DFT results

1. ScSbS2F2 (Pmn2_1): DFT-LDA mean electron effective mass 1.21 m_e
2. MgSnGe2O6 (R3): DFT-LDA mean electron effective mass 0.33 m_e
3. K3Bi3TeS2Se3 (Cm): DFT (PBEsol) mean electron effective mass 0.18 m_e
4. Na4CaSb2 (R-3m): MS-PBEl mean electron effective mass 0.12 m_e
5. Ca4GeSe5 (I4): r2SCAN meta-GGA (remark: doubtful) mean electron effective mass 0.45 m_e
6. Ca2CdI6 (C2/m): HLE17 (remark: doubtful) mean electron effective mass 0.59 m_e
7. LaBrI2 (P2_1/m): r2SCAN+D3(BJ) (remark: doubtful) mean electron effective mass 3.15 m_e
8. AuIrS2 (R-3m): r2SCAN meta-GGA mean electron effective mass 0.38 m_e
9. Sr3SSe2 (P-3m1): mTASK mean electron effective mass 0.41 m_e
10. C2HgN2Te2 (P2_1/c): rVV10 mean electron effective mass 1.15 m_e
11. CuNCO (P2_1/m): r2SCAN+D3(BJ) mean electron effective mass 1.47 m_e
12. SnGe2Se6 (C2/c): DFT (PBEsol) mean electron effective mass 0.21 m_e
13. Zn3InAlS6 (R3m): r2SCAN+D3(BJ) (remark: doubtful: the gap is so narrow that the bands may be inverted) mean electron effective mass 0.17 m_e
14. CsZnSb (P-6m2): rMGGAC mean electron effective mass 0.77 m_e
15. Ba3GeSe5 (I4/mcm): EV93 mean electron effective mass 0.60 m_e
16. K4NiSb2S8 (P-1): r2SCAN meta-GGA mean electron effective mass 1.50 m_e
17. HgAsAlSeTe3 (P1): DFT (PBEsol) (remark: doubtful) mean electron effective mass 0.47 m_e
18. Ca2MoO5 (C2): DFT (PBEsol) mean electron effective mass 3.07 m_e
19. In2Al2As3Sb (Amm2): r2SCAN meta-GGA mean electron effective mass 0.07 m_e
20. Sn4PbSeTe4 (Cm): optB88-vdW (remark: doubtful: the gap is so narrow that the bands may be inverted) mean electron effective mass 0.13 m_e
21. Ba4SiGeO4Se4 (Pm): r2SCAN meta-GGA mean electron effective mass 0.50 m_e
22. NaAlSnSe4 (I-4): DFT (PBEsol) mean electron effective mass 0.29 m_e
23. Li2TlAsS4 (I-42m): MVS mean electron effective mass 0.88 m_e
24. MoSnO4 (P2_13): r2SCAN meta-GGA mean electron effective mass 4.93 m_e
25. BeZnTe2 (P3m1): DFT (PBEsol) mean electron effective mass 0.34 m_e
26. Li2InAlSe4 (I-4): HISS mean electron effective mass 0.28 m_e
27. β-Co2As2O7 (C2/m): r2SCAN meta-GGA (remark: doubtful) mean electron effective mass 6.42 m_e
28. Mg4CdZnO6 (P-3m1): mBJ mean electron effective mass 0.65 m_e
29. ordered CaAs0.25P2.75 (P1): r2SCAN meta-GGA mean electron effective mass 0.51 m_e
30. MgK2ZnH6 (Fm-3m): MS-PBEl mean electron effective mass 0.29 m_e
31. Ag2AuGaF6 (C2/m): r2SCAN+SOC mean electron effective mass 1.01 m_e
32. CsCaH2F (P4/mmm): r2SCAN+D3(BJ)-ATM mean electron effective mass 0.46 m_e